Hf2 Se3 (space group C2/m, monoclinic) / GGA-PBEsol / E$_{form}$: -1.29 eV/atom
TeO2 (space group C2/c) / rev-vdW-DF2 / E$_{form}$: -1.16 eV/atom; vs experiment: TeO2 (P41212): formation enthalpy -77.75 kcal/mol (298 K)
Hf1 Si1 Ti1 (space group P4/nmm, tetragonal) / SCAN+rVV10 / E$_{form}$: -0.74 eV/atom
Zr2SnSiO8 (space group Imm2) / GGA-PBEsol / E$_{form}$: -2.74 eV/atom
Al2 Mg1 O6 Sn1 (space group P$\bar{3}$m1, trigonal) / GGA-PBEsol / E$_{form}$: -2.46 eV/atom
As2 Ti1 W1 (space group Pmc2$_{1}$, orthorhombic) / MS-B86bl (remark: doubtful: it includes the strain energy of another functional's geometry) / E$_{form}$: -0.48 eV/atom
Cu1 Ni4 Sb3 Sr2 (space group P$\bar{4}$m2, tetragonal) / HSE (remark: doubtful: it includes the strain energy of another functional's geometry) / E$_{form}$: -0.52 eV/atom
YPd5Te (space group P4/mmm) / r²SCAN / E$_{form}$: -0.65 eV/atom
C1 N1 Ti1 Zr1 (space group R3m, rhombohedral) / GGA-PBEsol / E$_{form}$: -1.41 eV/atom
CaPdPO6 (space group P312) / r2SCAN+rVV10 / E$_{form}$: -1.81 eV/atom
B3 Ga4 P7 (space group R3, rhombohedral) / MACE-MPA-0 (machine-learned potential) / E$_{form}$: -0.21 eV/atom
Co4 Mn1 Pd1 (space group P2/m, monoclinic) / GGA-PBEsol / E$_{form}$: 0.09 eV/atom
C4 Cu1 N6 (space group P4$_{2}$/mnm, tetragonal) / DFT-LDA (remark: doubtful: it includes the strain energy of another functional's geometry) / E$_{form}$: 0.38 eV/atom
Al1 In6 P2 Sb5 (space group R3m, rhombohedral) / vdW-DF2 (remark: doubtful: it includes the strain energy of another functional's geometry) / E$_{form}$: -0.09 eV/atom
Sc2Ta2BC2 (space group P1) / HSE / E$_{form}$: -0.59 eV/atom
Cu1 Ta1 (space group Pm$\bar{3}$m, cubic) / BLYP / E$_{form}$: 0.19 eV/atom